Simulation summary

r2SCAN run on WTiC2 (Pmm2) finished: a-axis length = 2.781 angstrom, cell length b = 2.954 angstrom, c-axis lattice parameter = 5.166 angstrom
r2SCAN run on Ag2HgGeSe2Te2 (Fmm2) finished: a-axis length = 8.627 angstrom, cell length b = 8.865 angstrom, c-axis lattice parameter = 12.32 angstrom, density ρ = 6.360 g/cm3, avg. NN distance rNN = 2.563 angstrom, shortest interatomic distance = 2.402 angstrom
r2SCAN run on tantalum(III) nitride (I41md) finished: a-axis length = 2.901 angstrom, c-axis lattice parameter = 10.24 angstrom
PBEsol run on La3Zn2 (I4/mmm), Gd dopant on a La site (13-fold site), on 1 of 15 sublattice sites finished: a-axis length = 3.733 angstrom, c-axis lattice parameter = 19.08 angstrom, mean dopant-site bond length (CN = 13) = 3.479 angstrom, lattice volume change on a per-atom basis = -0.328 %